First-principles data

DFT (r2SCAN) predicts that PdBaSb (P-6m2) has a ρ of 6.70 g/cm³, a formation energy with respect to competing phases of -33 meV atom⁻¹, an atomisation energy per atom of 3.93 eV/atom and a DOS at E_F of 0.54 per eV per atom.
r2SCAN+rVV10 predicts that Te7O12F4 (P1) (remark: without LO-TO splitting) has a maximum zone-center phonon frequency (no LO-TO splitting) of 798 1/cm.
r2SCAN, of the electrons alone, at long wavelengths gives BaSb2Se2S2 (P-1) a RI of 2.821 and a n_max − n_min of 0.709.
When AuCl (I41/amd) is measured, the formation enthalpy is -34.7 kJ/mol, or -0.18 eV/atom (298.15 K). r2SCAN+rVV10 gives AuCl (P42/ncm) a heat of formation of -0.30 eV/atom.
DFT (r2SCAN) predicts that Ru2MoTiAs2 (R3m) has a net spin moment of 0.00 μB per atom.
Boltzmann equation in r2SCAN predicts that TiBa2O4 (C2/m) (temperature: 200) has a directionally averaged lattice thermal conductivity κ_L at 200 K from the r2SCAN phonon BTE of 1.87 W/m-K.
vdW-DF3-opt2 predicts that ZnNaP (P4/nmm) has a calculated band-gap energy of 0.86 eV.
r2SCAN, from the optical spectrum predicts that Zr2PTe2 (R-3m) has a Drude plasma frequency of 3.50 eV.
r2SCAN+rVV10 gives Rb2CdCl2F2 (I4/mmm) (remark: without LO-TO splitting) a maximum zone-center phonon frequency (no LO-TO splitting) of 337 1/cm.
optB86b-vdW gives PtLaP (P6_3/mmc) a ρ of 9.63 g/cm³, a formation energy with respect to competing phases of -94 meV atom⁻¹ and a DOS at E_F of 0.29 per eV per atom.
r2SCAN+rVV10 predicts that RbGaBr3 (R-3) has a ρ of 3.52 g/cm³ and an atomisation energy per atom of 3.02 eV/atom.
r2SCAN+rVV10 gives InOI (Pmmn) a heat of formation of -1.30 eV/atom.
DFT (r2SCAN) predicts that TaSn2AlO8 (P2) has a conduction-band effective mass of 0.45 m₀.
DFT (r2SCAN) gives Os3Ti2Sc (P4/mmm) a resistivity ρ at 300 K of 5.3 μΩ cm.
the Bethe-Salpeter equation (on r2SCAN's bands) predicts that ilmenite-type TiCdO3 has a total oscillator strength of the lowest bright exciton of 0.18 per nm³, an exciton singlet–triplet splitting of 110.8 meV, a f_osc (first bright exciton, optimal polarization) of 0.3 per nm³, a BSE binding energy of the lowest singlet exciton of 0.577 eV, an energy offset ΔE of the lowest optically bright exciton from the lowest singlet state of 0.000 meV and an offset above S_1 of the lowest singlet exciton that is not optically dark of 0.000 meV.
DFT (r2SCAN) gives Al4Re (Im-3m) an atomic volume of 19.4 Å³/atom.
DD-r2SCANH with spin-orbit coupling gives MgTl2Cl2F2 (I4/mmm) a calculated band-gap energy of 4.76 eV.
DFT (r2SCAN) predicts that SnMg2O4 (R3m) has a conduction-band effective mass of 0.30 m₀.
Measurements on AlAu (phase not stated) find a formation enthalpy of -77.4 kJ/mol (assumed ordered). DFT (r2SCAN) predicts that AlAu (P2_13) has a heat of formation of -0.31 eV/atom.
phonons alone in PBEsol, at 300 K predicts that AgPdMg (P4mm) has an electron λ_mfp(300 K) of 31.6 nm.
DFT (PBEsol) gives Na2BaO (P4/nmm) a net spin moment of 0.00 μB per atom.
r2SCAN+rVV10 predicts that TaIrTe4 (P2_1/m) has a hyperbolic bandwidth of 0.09 eV, a chroma C* of 2, a CIE 1976 lightness (L*) of 71, a color coordinate a* of -2, a CIE b* of 0.00 and a solar absorption efficiency of a flat surface of 61 %.
r2SCAN+rVV10 gives CeGeO4 (I4_1/amd) a heat of formation of -2.77 eV/atom.
a switching path (energies and Berry phases in r2SCAN+rVV10) predicts that BeCsCl3 (Amm2) has an ideal polarisation reversal field of 153.0 MV/cm.